DFT results

Formula, Space group, Theory, Remark, Bulk modulus B_0 [GPa]
Mg2AsCl, R3m, PET-OMAD-S+D3(BJ) (machine-learned potential), doubtful: it relaxed to a cell whose proportions differ from the given one's by over 8%, 32